compound; symmetry; case; method; result
A15 Cr3Rh; Pm-3n; -; GAM; density of states within about 0.4 eV of the Fermi energy 1.487 states/eV per atom
Zn₂CdSTe₂(100) slab; #44; 12.6 Å thick layer; HSE06; conduction band minimum below the vacuum level 3.6 eV